According to r2SCAN on HSE06 geometries, Y at the Ti position in anatase TiO2 (charge +1, spin 1, about D2d symmetry, nucleus: Ti with 6 O at 1.83 to 2.14 Å, 2.14 Å from the atom with the most spin, mean of 4 alike) (remark: a lower, rearranged state exists; in a test radical the isotropic part was over 25% off the all-electron value) has an isotropic part of the ⁴⁷Ti hyperfine tensor of 1.95 MHz and an axial component of the ⁴⁷Ti hyperfine tensor, (A∥ − a_iso)/2 of -0.10 MHz. According to LAK on r2SCAN geometries, an In atom (neighbours O at 2.05, 2.09, 2.13 and 2.29 Å; nearest metal Zn at 3.07 Å; 3.71 Å from the defect) with the most spin in its sphere at an O vacancy holding one H (charge 0; as H on metal; the missing O was bonded to 1 In, 1 Ga and 1 Zn; nearest metals Zn at 1.9 Å, In at 2.3 Å, Ga at 3.2 Å, In at 3.7 Å and In at 3.8 Å) in amorphous InGaZnO4 of low density (5.24 g/cm³) (remark: a learned potential made the glass; it may ionize in a larger cell; this form is never the stable one in HSE06) has a N_s↑ − N_s↓ in the atom's PAW sphere of 0.102 electrons, a p-orbital spin population in the atom's PAW sphere of 0.032 electrons and a d-orbital spin population in the atom's PAW sphere of -0.003 electrons. According to transition-state theory on ωB97M-V//r2SCAN+rVV10, the reaction N-H* + RuCp2 → N-Ru(C5H5)* + CpH (RuCp2 = bis(cyclopentadienyl)ruthenium) on NH2/NH-terminated amorphous Si3N4 (4.3 NH2/nm², 4.3 NH/nm²) (lateral cell area 1.16 nm², under 10 Pa of gas) (remark: r2SCAN+rVV10 missed its lab check on sticking probabilities; its edge-sharing tetrahedra may be unusually reactive; one patch of a glass that a learned potential made; the slab has a lower form) has a log10(net TOF / s⁻¹) at 150 °C, without competing reactions of -25.4, a log10(net TOF / s⁻¹) at 250 °C, without competing reactions of -20.6, a log10(net TOF / s⁻¹) at 350 °C, without competing reactions of -17.4 and a log10(net TOF / s⁻¹) at 450 °C, without competing reactions of -15.0. According to DFT (LDA), P42/nmc tetragonal Hf0.5Zr0.5O2:(Al,F), Al on 12.5% of cation sites, F on 6.25% of anion sites (zero external stress, random alloy modelled by one Hf14Zr14Al4O60F4 SQS) (remark: not checked against measurements; the tetragonal cell is distorted, and is tetragonal only on average) has a calculated VBM–CBM gap (counting any defect levels) of 4.01 eV. According to r2SCAN+rVV10, a Cu atom (bonded to 2 O and 2 C) of gaseous (hexafluoroacetylacetonato)(vinyltrimethylsilane)copper (Cu(hfac)(vtms)) (isolated gas-phase molecule) has a d(Cu–O) of 1.92 angstrom and a d(Cu–C) of 1.96 angstrom. At the r2SCAN (VASP) level, Ca on Ru's site at the intrinsic stacking fault on (111) in Ru [Fm-3m] shows a Bader charge of Ca at the site nearest the fault plane of 1.1 e, a d_min(Ca–Ru) at the site closest to the fault plane of 2.739 angstrom, an off-center displacement of Ca at the site closest to the fault plane of 0.12 angstrom, a net atomic charge of Ca from Bader analysis, far from the fault of 1.2 e, a shortest Ca–Ru bond length far from the fault of 2.802 angstrom and an off-site shift Δr(Ca) at a site remote from the fault of 0.00 angstrom. According to rev-vdW-DF2 on r2SCAN+rVV10 geometries, one W atom on free-standing monolayer h-BN with a four-atom hole (one N and its three neighbours) whose 6 rim atoms each carry one H (remark: the same calculation in r2SCAN+rVV10 missed its lab check) has a binding energy at the most stable site, relative to the free atom (positive = bound) of 0.41 eV, a saddle-point energy for passing through, measured from the free-atom limit of 0.27 eV, an energy at the global minimum site vs. adatom on the pristine sheet of -0.07 eV and an energy of the penetration transition state referenced to the adatom on the pristine sheet of 0.62 eV. At the LAK on r2SCAN geometries level, Si3Ge (P-4m2) with Al on 3.12% of the Ge sites (3.8×10²⁰ cm⁻³) (ordered alloy, periodic array of neutral dopants, at the undoped r2SCAN lattice, no spin-orbit coupling) (remark: the same calculation in HSE06 missed its lab check) shows a calculated host band gap change from the same number of free holes alone (jellium countercharge, no dopant atoms) of 0.007 eV, a conductivity effective mass of the undoped host with an equal hole concentration in jellium of 0.340 m_0 and an unscreened plasma energy of the undoped host at the same hole concentration with a jellium background of 1.24 eV.